Formula & System & Functional & Remark & Result \\
\hline
amorphous In-Ga-Zn oxide (In:Ga:Zn = 5:1:3) & Zn atom (bonded to 5 O; 3.97 Å from the defect) at interstitial H (charge -1; as a hydroxyl; nearest metals Zn at 2.4 Å, In at 2.6 Å, Zn at 2.6 Å, In at 2.7 Å and Zn at 2.9 Å) & HSE06 on r2SCAN geometries & such values missed their lab check; a learned potential made the glass; it may ionize in a larger cell; metals trap two of the electrons, and in HSE06 such forms are almost never as stable as charge +1; includes a lasting rearrangement of the glass & electric quadrupole interaction constant C_Q(⁶⁷Zn) -13.1 MHz \\
amorphous InGaZnO_x (In/Ga/Zn molar ratio 1/1/4) & Zn atom (bonded to 4 O at 1.88 to 2.01 Å), defect-free, quenched sample 2 & r2SCAN with semicore states & such values missed their lab check; a learned potential made the glass & electric quadrupole interaction constant C_Q(⁶⁷Zn) 15.9 MHz \\
amorphous In-Zn oxide (In:Zn = 1:5) & Zn atom (bonded to 4 O; 3.79 Å from the defect) at an O vacancy holding one H (charge +1; as H on metal; the missing O was bonded to 1 In and 4 Zn; nearest metals Zn at 1.8 Å, Zn at 2.2 Å, In at 2.2 Å, Zn at 2.6 Å and Zn at 2.7 Å) & r2SCAN meta-GGA & such values missed their lab check; a learned potential made the glass; the sign means little, as η is near 1 & electric quadrupole interaction constant C_Q(⁶⁷Zn) -18.4 MHz; quadrupole asymmetry parameter η 0.95 \\
amorphous In-Zn oxide (In:Zn = 1:1) & Zn atom (with a share of the trapped electrons; neighbours O at 1.82, 1.87 and 1.90 Å; nearest metal Zn at 2.89 Å; 3.33 Å from the defect) at an O vacancy (charge 0; the missing O was bonded to 3 In and 1 Zn; nearest metals Zn at 1.8 Å, In at 2.0 Å, In at 2.5 Å, In at 2.7 Å and Zn at 2.8 Å) & r2SCAN meta-GGA & such values missed their lab check; a learned potential made the glass & electric quadrupole interaction constant C_Q(⁶⁷Zn) 55.0 MHz; quadrupole asymmetry parameter η 0.46 \\
amorphous InGaZnO_x (In/Ga/Zn molar ratio 3/1/2) & Zn atom (bonded to 4 O; 3.83 Å from the defect) at an O vacancy holding two H (charge 0; as two H on metals; the missing O was bonded to 1 In, 1 Ga and 2 Zn; nearest metals Zn at 1.9 Å, Ga at 1.9 Å, Zn at 2.2 Å, In at 2.8 Å and Ga at 3.4 Å) & HSE06 on r2SCAN geometries & such values missed their lab check; a learned potential made the glass & electric quadrupole interaction constant C_Q(⁶⁷Zn) 26.3 MHz \\
amorphous In-Ga-Zn oxide (In:Ga:Zn = 1:3:2) & Zn atom (bonded to 4 O; 2.47 Å from the defect) at interstitial H (charge -1; as a hydroxyl; nearest metals Zn at 2.4 Å, Zn at 2.5 Å, Zn at 2.8 Å, In at 2.9 Å and Ga at 2.9 Å) & r2SCAN meta-GGA & such values missed their lab check; a learned potential made the glass; metals trap two of the electrons, and in HSE06 such forms are almost never as stable as charge +1 & electric quadrupole interaction constant C_Q(⁶⁷Zn) -17.5 MHz; quadrupole asymmetry parameter η 0.76 \\
amorphous InGaZnO_x (In/Ga/Zn molar ratio 2/1/2) & Zn atom (bonded to 4 O; 3.99 Å from the defect) at interstitial H (charge +1; as a hydroxyl; nearest metals Ga at 2.3 Å, Zn at 2.5 Å, In at 2.5 Å, Ga at 2.6 Å and Zn at 2.9 Å) & r2SCAN meta-GGA & such values missed their lab check; a learned potential made the glass & electric quadrupole interaction constant C_Q(⁶⁷Zn) 9.7 MHz; quadrupole asymmetry parameter η 0.53 \\
low-density a-InGaZnO₄ (ρ = 5.53 g/cm³) & Zn atom (bonded to 4 O; 3.81 Å from the defect) at an O vacancy holding one H (charge -1; as H on metal; the missing O was bonded to 1 In and 2 Ga; nearest metals Ga at 1.6 Å, In at 2.3 Å, Ga at 2.6 Å, Zn at 3.5 Å and Ga at 3.5 Å) & LAK on r2SCAN geometries & such values missed their lab check; a learned potential made the glass; metals trap two of the electrons, and in HSE06 such forms are almost never as stable as charge +1; includes a lasting rearrangement of the glass & electric quadrupole interaction constant C_Q(⁶⁷Zn) 39.7 MHz \\